According to DFT (r2SCAN), Hf$_3$N$_4$Y (R$\bar{3}$m) (rich: N) has a surface energy of the lowest termination of the easiest face at the N-rich limit of 1.55 J/m² and a work function of the lowest termination of the easiest face at the N-rich limit of 1.86 eV.

At the DFT (r2SCAN) level, Hf$_3$N$_8$Sc$_5$ (R$\bar{3}$m) (rich: N) shows a surface energy of the lowest termination of the easiest face at the N-rich limit of 1.53 J/m² and a work function of the lowest termination of the easiest face at the N-rich limit of 1.94 eV.

According to DFT (r2SCAN), NSc$_2$Zr (Immm) has a surface energy of the lowest termination of the easiest face at the N-rich limit of 1.39 J/m² and a work function of the lowest termination of the easiest face at the N-rich limit of 3.27 eV.

According to DFT (r2SCAN), MoNZr (P4/nmm) has a surface energy of the lowest termination of the easiest face at the N-rich limit of 1.27 J/m² and a work function of the lowest termination of the easiest face at the N-rich limit of 1.51 eV.

At the DFT (r2SCAN) level, N$_2$ScZr$_2$ (Immm) shows a surface energy of the lowest termination of the easiest face at the N-rich limit of 1.46 J/m² and a work function of the lowest termination of the easiest face at the N-rich limit of 2.90 eV.

According to DFT (r2SCAN), HfN$_6$Zr$_4$ (C2/m) (rich: N) has a surface energy of the lowest termination of the easiest face at the N-rich limit of 1.32 J/m² and a work function of the lowest termination of the easiest face at the N-rich limit of 2.55 eV.

At the DFT (r2SCAN) level, Hf$_4$N$_4$Sc (I4/m) shows a surface energy of the lowest termination of the easiest face at the N-rich limit of 1.67 J/m² and a work function of the lowest termination of the easiest face at the N-rich limit of 2.78 eV.

According to DFT (r2SCAN), GeNTi$_3$ (Cmcm) has a surface energy of the lowest termination of the easiest face at the N-rich limit of 1.71 J/m² and a work function of the lowest termination of the easiest face at the N-rich limit of 4.03 eV.

At the DFT (r2SCAN) level, Ti4GeN2 (Cmcm) shows a surface energy of the lowest termination of the easiest face at the N-rich limit of 1.57 J/m² and a work function of the lowest termination of the easiest face at the N-rich limit of 3.79 eV.

According to DFT (r2SCAN), HfN$_4$Ti$_3$ (Cmmm) has a surface energy of the lowest termination of the easiest face at the N-rich limit of 1.37 J/m² and a work function of the lowest termination of the easiest face at the N-rich limit of 2.38 eV.

According to DFT (r2SCAN), Hf$_3$N$_2$ (C2/m) has a surface energy of the lowest termination of the easiest face at the N-rich limit of 1.68 J/m² and a work function of the lowest termination of the easiest face at the N-rich limit of 2.51 eV.

At the DFT (r2SCAN) level, Hf$_4$N$_5$Nb (I4/m) shows a surface energy of the lowest termination of the easiest face at the N-rich limit of 1.61 J/m² and a work function of the lowest termination of the easiest face at the N-rich limit of 2.23 eV.

At the DFT (r2SCAN) level, Hf$_4$N$_3$ (R3m) shows a surface energy of the lowest termination of the easiest face at the N-rich limit of 2.42 J/m².

At the DFT (r2SCAN) level, Sc2HfN3 (P-3m1) shows a surface energy of the lowest termination of the easiest face at the N-rich limit of 1.52 J/m² and a work function of the lowest termination of the easiest face at the N-rich limit of 2.02 eV.

At the DFT (r2SCAN) level, Zr3TiN4 (R-3m) shows a surface energy of the lowest termination of the easiest face at the N-rich limit of 1.45 J/m².

At the DFT (r2SCAN) level, ScZr4N5 (I4/m) shows a surface energy of the lowest termination of the easiest face at the N-rich limit of 1.46 J/m².

According to DFT (r2SCAN), HfN$_5$Zr$_5$ (C2/m) has a surface energy of the lowest termination of the easiest face at the N-rich limit of 1.58 J/m² and a work function of the lowest termination of the easiest face at the N-rich limit of 2.83 eV.

According to DFT (r2SCAN), HgN$_2$Ti$_3$ (P6$_3$/mmc) has a surface energy of the lowest termination of the easiest face at the N-rich limit of 1.71 J/m² and a work function of the lowest termination of the easiest face at the N-rich limit of 3.75 eV.

According to DFT (r2SCAN), Hf3Zn3N (Fd-3m) has a surface energy of the lowest termination of the easiest face at the N-rich limit of 1.67 J/m².

According to DFT (r2SCAN), N$_2$ScTi$_2$ (Immm) has a surface energy of the lowest termination of the easiest face at the N-rich limit of 1.60 J/m² and a work function of the lowest termination of the easiest face at the N-rich limit of 3.05 eV.

According to DFT (r2SCAN), GaHf$_3$N$_2$ (P6$_3$/mmc) has a surface energy of the lowest termination of the easiest face at the N-rich limit of 1.71 J/m² and a work function of the lowest termination of the easiest face at the N-rich limit of 3.31 eV.

According to DFT (r2SCAN), N$_4$ScZr$_5$ (C2/m) has a surface energy of the lowest termination of the easiest face at the N-rich limit of 1.53 J/m² and a work function of the lowest termination of the easiest face at the N-rich limit of 3.30 eV.

At the DFT (r2SCAN) level, N$_{16}$Zr$_{15}$ (P$\bar{1}$) shows a surface energy of the lowest termination of the easiest face at the N-rich limit of 1.47 J/m².

At the DFT (r2SCAN) level, ZrTa3N6 (P21/m) shows a surface energy of the lowest termination of the easiest face at the N-rich limit of 1.13 J/m² and a work function of the lowest termination of the easiest face at the N-rich limit of 4.69 eV.

According to DFT (r2SCAN), NRh$_2$Zr$_4$ (Fd$\bar{3}$m) has a surface energy of the lowest termination of the easiest face at the N-rich limit of 1.77 J/m² and a work function of the lowest termination of the easiest face at the N-rich limit of 2.96 eV.

According to DFT (r2SCAN), Hf$_6$InN$_4$ (Cmcm) has a surface energy of the lowest termination of the easiest face at the N-rich limit of 1.20 J/m² and a work function of the lowest termination of the easiest face at the N-rich limit of 4.04 eV.

According to DFT (r2SCAN), N$_5$ScTi$_4$ (Immm) has a surface energy of the lowest termination of the easiest face at the N-rich limit of 1.45 J/m² and a work function of the lowest termination of the easiest face at the N-rich limit of 2.61 eV.

According to DFT (r2SCAN), N$_3$Sr$_3$W (P6$_3$/m) has a surface energy of the lowest termination of the easiest face at the N-rich limit of 0.59 J/m² and a work function of the lowest termination of the easiest face at the N-rich limit of 2.50 eV.

According to DFT (r2SCAN), N$_6$Sc$_8$Zr (C2/m) (rich: N) has a surface energy of the lowest termination of the easiest face at the N-rich limit of 1.35 J/m² and a work function of the lowest termination of the easiest face at the N-rich limit of 2.40 eV.